First-principles data

We ran RPBE//rev-vdW-DF2 on the reaction BN* → B* + N* on Si-terminated MnP-type RhSi(011) (axes b < a < c) and found that its Ea from the adsorbed reactant is 2.76 eV. We ran PW6B95-D3(BJ)//ωB97X-D3(BJ) on the gas-phase reaction Si(CH3)2(N(CH3)2)2 + Si(CH3)(OSiH3)3 → Si(CH3)3(N(CH3)2) + Si(OSiH3)3(N(CH3)2) (second reactant: a molecular model of a methyl; surface modeled: a low-k organosilicate) (remark: not checked against measurements) and found that its ΔH_rxn at 298 K is 7.0 kJ mol⁻¹. We ran rev-vdW-DF2 on the N penetration TS at Al3Ta(110) (Al-terminated) (between the most favorable site in the first 2.15 Å below the surface and the most favorable one 2.15–4.3 Å down, 1.4 N atoms/nm²) and found that its largest atomic displacement in the host lattice is 0.35 Å and its host-lattice strain energy is 1.04 eV. When interstitial O at the Si-terminated CoSi2(111) ∥ N-terminated WC-prototype TaN(0001) coincidence interface (lowest-energy interstitial position, area per solute 0.86 nm², commensurate at 7:12 surface cells, twist angle of 10.9°, in-plane strains of -2.2% and -2.2% in TaN) is calculated with r2SCAN (remark: not checked against measurements; an idealized interface, with no sites tried inside the TaN; a lower structure may exist; the clean interface may be only metastable), the E_seg relative to a bulk CoSi2 interstitial site (negative = bound) is -1.36 eV. When the gas-phase dissociation AlCl(OSiMe3) → Al(OSiMe3) + Cl is calculated with B2GP-PLYP-D3(BJ)//ωB97X-D3(BJ) (remark: not checked against measurements), the bond strength (BDE, 0 K) is 2.99 eV. We ran r2SCAN on a Zn atom (bonded to 5 O; 2.53 Å from the defect) at interstitial H (charge -1; as a hydroxyl; nearest metals In at 2.3 Å, In at 2.5 Å, Zn at 2.5 Å, In at 2.6 Å and In at 2.8 Å) in amorphous In-Ga-Zn-O (In:Ga:Zn = 4:2:3) (remark: such values missed their lab check; a learned potential made the glass; metals trap two of the electrons, and in HSE06 such forms are almost never as stable as charge +1) and found that its electric quadrupole interaction constant C_Q(⁶⁷Zn) is -13.8 MHz and its asymmetry parameter η of the electric field gradient tensor is 0.25. We ran r²SCAN+rVV10 on one Mn atom on free-standing graphene with a divacancy whose 4 rim atoms are replaced by N (where it lands, in a periodic sheet of 70 atoms) and found that its WF, atom side is 4.08 eV. We ran rev-vdW-DF2 on decomposition of adsorbed CCHCH(C)O to adsorbed CCHCHO and adsorbed atomic carbon on the Ir(111) surface (remark: this method missed its lab check) and found that its Ea from the adsorbed reactant is 0.55 eV. When the surface step cyclo[CH(SiCl2)CHCHCHCH]* → (Cp)* + SiCl2* on the Si-terminated C54-TiSi2(111) surface is calculated with rev-vdW-DF2 (remark: this method missed its lab check), the Ea from the adsorbed reactant is 0.35 eV. We ran rev-vdW-DF2 on the reaction Ni(EtCp)2* → Ni(cyclo[C(CHCH3)CHCHCHCH])(EtCp)* + H* on Ni(111) (remark: this method missed its lab check) and found that its Ea from the adsorbed reactant is 0.45 eV and its transition-state energy referenced to the vapour-phase reactant is -1.56 eV. We ran HSE06 on Cu4 Ge4 Y3 in Immm, orthorhombic (r2SCAN-optimized geometry with lattice parameters a < b < c) and found that its Sharvin conductance per unit area through the (111) plane is 0.285 ×10¹⁵ S/m². When P on Hf's site in monoclinic HfO2 in P21/c (charge -1, P relaxed off the site, no free-carrier scattering, 1e20 defects/cm³) is calculated with r²SCAN + T-matrix and Boltzmann transport (remark: this method missed its lab check on dopants that give free carriers; the host's anharmonic force constants fit less well than usual), the mean rate of pure mass-difference scattering of phonons by defects at 1.5 THz is 0.70 ns⁻¹, the mean rate of pure mass-difference scattering of phonons by defects at 2 THz is 2.1 ns⁻¹, the mean rate of pure mass-difference scattering of phonons by defects at 3 THz is 12 ns⁻¹, the mean rate of pure mass-difference scattering of phonons by defects at 4 THz is 37 ns⁻¹, the mean rate of pure mass-difference scattering of phonons by defects at 6 THz is 51 ns⁻¹ and the mean rate of pure mass-difference scattering of phonons by defects at 8 THz is 20 ns⁻¹. We ran ωB97M-V//ωB97X-D3(BJ) on gaseous PtF6 (name: platinum hexafluoride) (remark: not checked against measurements; far from the other functionals) and found that its adiabatic ionization energy (AIE) is 13.92 eV, its electron affinity at the fixed neutral geometry is 6.90 eV, its EA_adiab is 7.08 eV and its anion vertical electron detachment energy (VEDE) is 7.36 eV. When interstitial As in zinc-blende GaP in F-43m is calculated with HSE06 (remark: a lower state may be missing; this method missed its lab check on levels), the luminescence band width at room temperature for capture of a hole by the defect with charge -1 is 0.27 eV. We ran r²SCAN+rVV10 on the reaction Si-N + HF → Si-F + H-N of one molecule with one Si-N bond in Hf2Si2O5N2 in non-crystalline form (at one 1.68 Å bond picked as typical, with the attacked Si bonded to 3 O and 1 N, and the leaving N to 2 Si and 1 Hf at angles of 117° and 121° to the bond, before the molecule comes) (remark: a learned potential made the glass) and found that its atoms-in-molecules (AIM) charge on the Si undergoing attack is 3.20 e and its QTAIM charge of the leaving N atom is -2.16 e. When As on the N site (As_N) in β-Si3N4 (N Wyckoff site 6h, neutral charge state, As displaced from the site on relaxation, defect density 1 × 10²⁰ cm⁻³) is calculated with r²SCAN + T-matrix and Boltzmann transport (remark: this method missed its lab check; may not be converged in the phonon mesh; this method makes the pure crystal's conductivity far too high), the phonon thermal conductivity normal to the c-axis at room temperature is 58.7 W/mK and the lattice contribution to the thermal conductivity in the c direction at room temperature is 103 W/mK.